Calculated properties

optB88-vdW predicts that rhombohedral AuRhS$_2$ [R$\bar{3}$m] has an electron effective mass of 0.32 electron masses.
GGA-PBEsol predicts that rhombohedral AuBiS$_2$ [R$\bar{3}$m] has an elastic Debye temperature of 125.9 K.
PBEsol+DMFT predicts that orthorhombic Mg$_3$RhGa$_2$ [Immm] has a largest lasting moment of a d shell in the paramagnet of 0.066 μB, a largest instantaneous moment of a d shell of 1.048 μB and a mass enhancement of the quasiparticles of 1.040.
GGA-PBEsol gives triclinic BeZn$_3$Cd$_2$S$_4$Se$_2$ [P1] a bulk modulus of 70 GPa.
rSCAN predicts that monoclinic NiPtAg$_2$O$_4$ [P2/m] has a computed smallest direct gap of 0.807 eV.
r2SCAN+D3(BJ) gives monoclinic GaBr$_2$I [C2/m] (at p = 2 GPa) a lowest optical phonon at the zone centre (negative if imaginary) of 19.56 cm⁻¹.
r²SCAN gives DyNi₂O₆ [P-31m] a formation energy of -1.6 eV per atom.
r²SCAN gives TaWN [P31m] (on the lattice of TaNbN) a density of states within about 0.2 eV of the Fermi level of 0.447 states/eV per atom.
HSE gives rhombohedral Hf$_3$BN [R3m] a computed band gap of 0.0 eV.
LDA gives SnSi2 [Imma] (-1.5% biaxial strain in the (001) plane) a density of states within about 0.2 eV of the Fermi level of 0.139 states/eV per atom.
GGA-PBEsol gives cubic TaNbMo$_2$ [F$\bar{4}$3m] (remark: without LO-TO splitting) a highest zone-center phonon of 247 cm⁻¹.
HSE predicts that Al4P3As [P-4m2] (remark: without LO-TO splitting) has a highest zone-center phonon of 473 cm⁻¹.